| formula | case | method | remark | result |
|---|---|---|---|---|
| a-SiO$_2$ (4.1 OH/nm²) | band of the bend of OH bonded to Si (mixed with the Si-O stretch of OH bonded to Si; the higher in wavenumber of 2 such; one mode per cell) at the reacting site before the step O-H* + O-HfBr3* → (O)2HfBr2* + HBr (earlier: HfBr4 binds at O-H and loses Br as HBr), 1.5 nm² cell | DFT (PBEsol) | not checked against measurements; one small patch, and a learned potential made the glass; rough, from few k-points | absolute IR intensity A per cell (E ∥ surface, both directions summed) 190 km/mol |
| a-InGaZnO$_4$ (6.9 OH/nm²) | band of the symmetric Si-Cl stretch of Cl bonded to Si (the 2nd highest in wavenumber of 3 such; one mode per cell) at the reacting site before the step O-Si(SiCl3)Cl2* + H2O → O-Si(SiCl3)Cl(OH)* + HCl (earlier: Si2Cl6 binds at O-H and loses Cl as HCl; SiCl3 = trichlorosilyl), 1.2 nm² cell | r2SCAN+rVV10 | not checked against measurements; one small patch, and a learned potential made the glass | infrared intensity I$_⊥$ (per cell, field perpendicular to the surface plane) 18 km/mol |
| clean Rh(111) surface | band of the rock of CH2 bonded to C and Zn (one mode per cell) at the reacting site after the step ZnEt2 → ZnEt* + Et*, 1.0 nm² cell | DFT (PBEsol) | not checked against measurements; the product may have lower forms | infrared intensity I$_⊥$ (per cell, field perpendicular to the surface plane) 0.0 km/mol |
| hydroxylated monoclinic HfO2(001), with 7.6 bridging OH per nm² | band of the antisymmetric Hf-O stretch of O bonded to two Hf and Mo (mixed with the antisymmetric Mo-O stretch of O bonded to two Hf and Mo; the higher in wavenumber of 2 such; one mode per cell) at the reacting site after the step O-H* + O-MoO2Cl* → (O)2MoO2* + HCl (earlier: MoO2Cl2 binds at O-H and loses Cl as HCl), 1.1 nm² cell | r2SCAN+rVV10 | not checked against measurements; the product may have lower forms | infrared intensity I$_⊥$ (per cell, field perpendicular to the surface plane) 6.0 km/mol |
| clean Mo(110) surface | band of the rock of CH3 bonded to C (mixed with the bend of CH bonded to two C and N; the 4th highest in wavenumber of 8 such; 2 modes per cell) at the reacting site after the step SiH3(NiPr2) → SiH3* + NiPr2*, 1.1 nm² cell | DFT (PBEsol) | not checked against measurements; the product may have lower forms | infrared intensity I$_⊥$ (per cell, field perpendicular to the surface plane) 0.2 km/mol |
| diamond(111) with each topmost C atom bonded to one H atom | band of the C-H stretch of CH bonded to three C (16 modes per cell), 0.9 nm² cell | rev-vdW-DF2 | not checked against measurements | infrared intensity I$_⊥$ (per cell, field perpendicular to the surface plane) 210 km/mol |
| p(2×2) asymmetric-dimer phase of bare Ge(100) | band of the C-H stretch of CH3 bonded to C (one mode per cell) at the reacting site after the step Hf(NEtMe)4 → Hf(NEtMe)3* + NEtMe*, 1.3 nm² cell | r2SCAN+rVV10 | not checked against measurements; the product may have lower forms | infrared intensity I$_⊥$ (per cell, field perpendicular to the surface plane) 8.6 km/mol |
| Si(100)-(2×1) with the dangling bond of each dimer atom saturated by H | band of the twist of CH2 bonded to C and N (mixed with the rock of CH3 bonded to C; wag of CH2 bonded to C and N; 6 modes per cell) at the reacting site after the step Si-H* + Hf(NEt2)4 → Si-Hf(NEt2)3* + HNEt2, 1.2 nm² cell | r2SCAN+rVV10 | not checked against measurements; the product may have lower forms | infrared intensity I$_⊥$ (per cell, field perpendicular to the surface plane) 12 km/mol |
| bare Ru(0001) | band of the symmetric Ru-Al stretch of Al bonded to three Ru (one mode per cell) at the reacting site after the step AlMe2* → AlMe* + Me* (earlier: AlMe3 monomer dissociates at its bond to Me), 1.0 nm² cell | DFT (PBEsol) | not checked against measurements; one Me had left the Al atom beforehand, which the equation doesn't show; the product may have lower forms | infrared intensity I$_⊥$ (per cell, field perpendicular to the surface plane) 0.1 km/mol |
| β-Si$_3$N$_4$(0001) covered with NH$_2$ (6.0 nm⁻²) and NH (6.0 nm⁻²) | band of the rock of NH2 bonded to Si (4 modes per cell) at the reacting site before the step N-H* + Hf(MeCp)2Me(OMe) → N-Hf(MeCp)2(OMe)* + CH4, 1.5 nm² cell | r2SCAN+rVV10 | not checked against measurements | infrared intensity I$_⊥$ (per cell, field perpendicular to the surface plane) 8.8 km/mol |
| (10$\bar{1}$0) surface of GaN with one NH$_2$ group bonded to each outermost gallium and one hydrogen atom to each outermost nitrogen | band of the symmetric N-H stretch of weakly hydrogen-bonded NH2 bonded to Ga (4 modes per cell) at the reacting site before the step N-H* + HfCl4 → N-HfCl3* + HCl, 1.0 nm² cell | rev-vdW-DF2 | not checked against measurements | infrared intensity I$_⊥$ (per cell, field perpendicular to the surface plane) 0.1 km/mol |
| (10$\bar{1}$0) surface of AlN with one OH group bonded to each outermost aluminum and one hydrogen atom to each outermost nitrogen | band of the antisymmetric Mo-O stretch of O bonded to Mo (mixed with the bend of NH bonded to three Al; one mode per cell) at the reacting site after the step O-H* + MoO2Cl2 → O-MoO2Cl* + HCl, 0.9 nm² cell | r2SCAN+rVV10 | not checked against measurements; the product may have lower forms | infrared intensity I$_⊥$ (per cell, field perpendicular to the surface plane) 95 km/mol |
| zinc-blende ZnS(110), with one H2S for each top Zn, a third of them split into SH and H | band of the S-H stretch of weakly hydrogen-bonded SH bonded to three Zn (2 modes per cell), 1.2 nm² cell | DFT (PBEsol) | not checked against measurements | infrared intensity I$_⊥$ (per cell, field perpendicular to the surface plane) 7.9 km/mol |
| hydroxylated bixbyite In$_2$O$_3$(111) surface with 3.4 bridging OH/nm² | band of the antisymmetric Hf-Cl stretch of Cl bonded to Hf (mixed with the antisymmetric In-O stretch of O bonded to Hf and three In; the higher in wavenumber of 2 such; one mode per cell) at the reacting site after the step O-H* + HfCl4 → O-HfCl3* + HCl, 1.8 nm² cell | r2SCAN+rVV10 | not checked against measurements; the product may have lower forms; less sure, as it couples to atoms that were held | infrared intensity I$_⊥$ (per cell, field perpendicular to the surface plane) 0.0 km/mol |